Computed values

[DFT (r2SCAN)] Ag₂GeSTe₂ [Cmc2₁, #36], -1.6% uniaxial strain along [100]: median energy of the optical transitions = 2.844 eV, energy relative to the unstrained cell = 0.755 meV/atom, uniaxial stress, positive in tension = -0.524 GPa
[DFT (PBEsol)] NaSbO₃ [Cmcm, #63]: formation energy = -1.65 eV per atom
[PBEsol+SOC] IrCo₈ [I4/mmm, #139], at 16 GPa: net magnetic moment = 1.31 μB per atom
[r2SCAN+rVV10] RuC4O4 [Ibam] (remark: doubtful): mean electron effective mass = 2.05 electron masses
[MS-PBEl] Ti₆NiAl [Pm3̄, #200]: density of states within about 0.2 eV of the Fermi level = 1.267 states/eV per atom
[MACE-MPA-0 (machine-learned potential)] VSn₂ [P6₄22, #181]: formation energy = 0.20 eV per atom
[hybrid DFT (HSE06)] Ir₃Fe₃Cu₂ [Cmmm, #65]: calculated band gap = 0.00 eV
[DFT (PBEsol)] AlYCu2 [Fm-3m]: lowest optical phonon at the zone centre (negative if imaginary) = 110.5 cm⁻¹
[DFT (PBEsol)] ZnCd₃SeTe₃ [R3m, #160]: volume = 31.2 Å³ per atom
[PET-MAD-S 1.6 (machine-learned potential)] Mg₂SSe [Fmmm, #69]: formation energy = -1.58 eV per atom
[r2SCAN+D3(BJ)] LiCdI₃ [C2/m, #12]: volume = 36.8 Å³ per atom
[DFT (r2SCAN)] HfFeAl₅ [P4/mmm, #123]: lattice constant a = 4.081 Å, lattice constant c = 6.649 Å, density = 5.536 g/cm³, mean distance to the nearest neighbour = 2.544 Å, shortest distance from Fe to its first shell of neighbours = 2.408 Å, longest distance from Fe to its first shell of neighbours = 2.408 Å